Computed values

The removal of one surface atom as SiH2(g) on H-saturated Si(110) (one H bonded to each top Si atom) after 1.6 H per nm² has been adsorbed (1.25 nm² cell) was studied in r²SCAN+rVV10 (remark: not checked against measurements; a rebuilt layer, which a real surface needn't reach; an upper bound), where its minimum removal energy over the sites sampled, any ligands coming from the surface equals 3.78 eV.
Within rev-vdW-DF2//r²SCAN+rVV10, the removal of one surface atom as AlBr3(g) on aluminum (111) surface, bare before adsorption, with 4.8 × 10¹⁴ Br atoms/cm² adsorbed (0.83 nm² cell) (remark: not checked against measurements; a rebuilt layer, which a real surface needn't reach; an upper bound) is found to have a minimum removal energy over the sites sampled, any ligands coming from the surface of 1.33 eV.
Within r²SCAN+rVV10, the removal of one surface atom as GeCl2(g) on Cl-covered Ge(100) at 12.5 Cl atoms/nm², starting from the clean p(2×2) buckled-dimer surface (1.28 nm² cell) (remark: not checked against measurements; a rebuilt layer, which a real surface needn't reach; an upper bound) is found to have a minimum removal energy over the sites sampled, any ligands coming from the surface of 1.84 eV.
The removal of one surface atom as GeCl4(g) on Si0.5Ge0.5(100)-(2×1), initially with one H on each dimer atom, in which 4.9 H per nm² have been swapped for Cl (1.23 nm² cell) was studied in HSE06//r²SCAN+rVV10 (remark: not checked against measurements; an upper bound; one random arrangement of the alloy), where its minimum removal energy over the sites sampled, any ligands coming from the surface equals 6.51 eV.
Within r²SCAN+rVV10, the removal of one surface atom as InF3(g) on F-terminated bixbyite In2O3(111) (fluorinated, 3.4 bridging F nm⁻²) with an additional 4.5 HF nm⁻² adsorbed (1.78 nm² cell) (remark: not checked against measurements; a rebuilt layer, which a real surface needn't reach; an upper bound) is found to have a minimum removal energy over the sites sampled, any ligands coming from the surface of 4.93 eV.
Within RPBE//r²SCAN+rVV10, the removal of one surface atom as AlF3(g) on rearranged configuration of F-bearing a-Al2O3 after F-for-O substitution (1.8 O nm⁻², 2 F per O) (1.11 nm² cell) (remark: not checked against measurements; a rebuilt layer, which a real surface needn't reach; an upper bound; one patch of a glass that a learned potential made) is found to have a minimum removal energy over the sites sampled, any ligands coming from the surface of 1.74 eV.
Within rev-vdW-DF2//r²SCAN+rVV10, the removal of one surface atom as AgCl(g) on silver (111) surface, bare before adsorption, with 1.2 × 10¹⁴ Cl atoms/cm² adsorbed (0.86 nm² cell) (remark: not checked against measurements; an upper bound) is found to have a minimum removal energy over the sites sampled, any ligands coming from the surface of 3.30 eV.
The removal of one surface atom as H2O(g) on rearranged form of amorphous HfO2 with F, after adsorbing 6.7 HF per nm² (1.20 nm² cell) was studied in HSE06//r²SCAN+rVV10 (remark: not checked against measurements; a rebuilt layer, which a real surface needn't reach; an upper bound; one patch of a glass that a learned potential made), where its minimum removal energy over the sites sampled, any ligands coming from the surface equals 0.86 eV.
The removal of one surface atom as Ru(g) on ruthenium (10-10) surface, bare before adsorption, with 17.4 × 10¹⁴ O atoms/cm² adsorbed (0.92 nm² cell) was studied in rev-vdW-DF2//r²SCAN+rVV10 (remark: not checked against measurements; a rebuilt layer, which a real surface needn't reach; an upper bound; r2SCAN+rVV10's magnetism here may be an artefact), where its minimum removal energy over the sites sampled, any ligands coming from the surface equals 8.53 eV.
Within rev-vdW-DF2//r²SCAN+rVV10, the removal of one surface atom as MoBr5(g) on molybdenum (110) surface, bare before adsorption, with 14.3 × 10¹⁴ Br atoms/cm² adsorbed (0.84 nm² cell) (remark: not checked against measurements; a rebuilt layer, which a real surface needn't reach; an upper bound) is found to have a minimum removal energy over the sites sampled, any ligands coming from the surface of -0.46 eV.
Within HSE06//r²SCAN+rVV10, the removal of one surface atom as SiCl4(g) on α-cristobalite SiO2(101) bearing 4.9 single silanols per nm², after substitution of 4.9 OH per nm² by Cl (1.63 nm² cell) (remark: not checked against measurements; an upper bound) is found to have a minimum removal energy over the sites sampled, any ligands coming from the surface of 12.77 eV.
The removal of one surface atom as Cu(g) on copper (111) surface, bare before adsorption, with 13.7 × 10¹⁴ Cl atoms/cm² adsorbed (0.66 nm² cell) was studied in r²SCAN+rVV10 (remark: not checked against measurements; a rebuilt layer, which a real surface needn't reach; an upper bound), where its minimum removal energy over the sites sampled, any ligands coming from the surface equals 4.97 eV.
Within HSE06//r²SCAN+rVV10, the removal of one surface atom as GaF(g) on GaAs(110) slab with 4.4 HF per nm² adsorbed on its originally bare surface (1.35 nm² cell) (remark: not checked against measurements; an upper bound) is found to have a minimum removal energy over the sites sampled, any ligands coming from the surface of 3.98 eV.
Within rev-vdW-DF2//r²SCAN+rVV10, the removal of one surface atom as ZnCl2(g) on rearranged form of amorphous InGaZnO4 with OH, after replacing 5.2 OH per nm² by Cl (1.16 nm² cell) (remark: not checked against measurements; a rebuilt layer, which a real surface needn't reach; an upper bound; one patch of a glass that a learned potential made) is found to have a minimum removal energy over the sites sampled, any ligands coming from the surface of 3.19 eV.